DFT results

1. Si4Ge3C in P-43m, aluminum on the silicon site, dopant: Al, 12.5%: PBEsol DOS within ~0.4 eV of E_F 0.216 states/eV per atom
2. trinickel tetrasulfide in I41/amd, neutral vacancy on the nickel sublattice (4-fold site), supercell of 28 atoms: r2SCAN DOS within ~0.4 eV of E_F 0.529 states/eV per atom
3. Zr2AlN in P63/mmc, Sn substituting for Al, 1 in 8: LAK DOS within ~0.4 eV of E_F 0.352 states/eV per atom
4. AlMo2Li3O6 in C2/m: PBE DOS within ~0.4 eV of E_F 0.077 states/eV per atom
5. BaGe5 in Imma, arsenic on the germanium site (site 1 of 3), dopant: As, 10%: SCAN DOS within ~0.4 eV of E_F 0.298 states/eV per atom
6. niobium diantimonide in C2/m: PBE DOS within ~0.4 eV of E_F 0.265 states/eV per atom
7. Ti3PdSi4 in Pm: PBEsol DOS within ~0.4 eV of E_F 0.647 states/eV per atom, modulus of rigidity (Hill average) 58.21 GPa, E_VRH 154.6 GPa, ν_H 0.328
8. Al12Mo in Im-3: rev-vdW-DF2 DOS within ~0.4 eV of E_F 0.319 states/eV per atom
9. Hf2GaSb3 in P-4m2, W substituting for Hf, 12.5% W: PBEsol DOS within ~0.4 eV of E_F 0.338 states/eV per atom
10. Ni4ZrSrP4 in C2/m, neutral oxygen interstitial, supercell of 30 atoms: PBEsol DOS within ~0.4 eV of E_F 0.358 states/eV per atom
11. W3Ti2CN4 in P3m1: PBEsol DOS within ~0.4 eV of E_F 0.376 states/eV per atom
12. TaTiCN in R3m, sulfur on the carbon site, site fraction 1/7: RPBE DOS within ~0.4 eV of E_F 0.392 states/eV per atom
13. CoNi4Si10 in Immm, Ag substituting for Ni (site 2 of 2), 1 in 8: r2SCAN DOS within ~0.4 eV of E_F 0.233 states/eV per atom
14. AlAg in Pm: PBEsol DOS within ~0.4 eV of E_F 0.306 states/eV per atom
15. TiCoSi in P-62m: MS2 DOS within ~0.4 eV of E_F 0.649 states/eV per atom
16. InCuCoSb in Pmn21, arsenic on the antimony site, dopant: As, 12.5%: optB86b-vdW DOS within ~0.4 eV of E_F 0.622 states/eV per atom
17. WNbCN in Pmm2, neutral carbon on the nitrogen site, supercell of 32 atoms: PBEsol DOS within ~0.4 eV of E_F 0.161 states/eV per atom
18. Fe6CoPdNi2 in P4mm, Ga substituting for Fe (site 6 of 6), 16.7% Ga: LDA DOS within ~0.4 eV of E_F 0.954 states/eV per atom, spin polarization ratio near the Fermi energy -51.09 %, net μ_spin per cell 15.88 μB, largest local magnetic moment (spin contribution) 2.750 μB
19. Hf2Ti3CN4 in R3m, B substituting for N (site 3 of 4), 25% B: PBE (remark: doubtful: the average over energy may be far from the value at the Fermi level itself, and can even change the other way) DOS within ~0.4 eV of E_F 0.365 states/eV per atom
20. dinickel boride in I4/mcm, cobalt on the nickel site, dopant: Co, 6.25%: PBEsol DOS within ~0.4 eV of E_F 0.699 states/eV per atom
21. ZrTiN2 in R-3m, neutral O interstitial, 32-atom cell: optB88-vdW DOS within ~0.4 eV of E_F 0.322 states/eV per atom
22. Ti2Cu in I4/mmm, Au substituting for Cu, 20% Au: r2SCAN DOS within ~0.4 eV of E_F 0.657 states/eV per atom
23. PtPdGeSi in P4mm: PBE DOS within ~0.4 eV of E_F 0.210 states/eV per atom
24. MoTaCN in P-6m2, oxygen on the nitrogen site, site fraction 1/8: r2SCAN DOS within ~0.4 eV of E_F 0.458 states/eV per atom